DFT results

Crystal, Symmetry, Case, Theory, Remark, 3D migration energy barrier Em without zero-point correction [eV], ZPE-corrected 3D migration barrier (ZPE from r2SCAN) [eV]
ditungsten carbide (W2C), P-31m, "N hopping between interstitial positions, in its equilibrium configuration N kicks out a host C atom and occupies its site", r2SCAN+rVV10 on rescaled r2SCAN geometries, "not checked against measurements; the lowest interstitial has a host atom off its site, which may take a high barrier to reach; in the undisturbed crystal it would dissolve less, bind to vacancies more strongly and perhaps move faster; reaching this path from the most stable site may cost more", 2.06, 2.05